DFT results

monoclinic Ca$_{4}$La$_{3}$YIr$_{4}$Zn$_{4}$ (space group C2, No. 5) was studied in optB88-vdW (remark: doubtful: it includes the strain energy of another functional's geometry), where its excess enthalpy over a mechanical mixture of Amm2 CaLaIrZn and Amm2 CaYIrZn equals 1.360 meV atom⁻¹.